Calculated properties

rhombohedral CoO (space group R3̄m, #166) by DFT-PBEsol => net moment 0.0 μB/atom
GeSiO4 (space group Ima2) by MACE-MPA-0 (machine-learned potential) => energy of formation -2.3 eV/atom
AuCu3O2 (space group R-3m), at 2.5 GPa by WC => mean electron mass 0.69 m_e
monoclinic PdIrMn₂ (space group C2/m, #12), biaxially strained by -1% in the (001) plane by MACE-MPA-0 (machine-learned potential) => energy relative to the unstrained cell 2.066 meV/atom, mean in-plane stress, positive in tension -2.329 GPa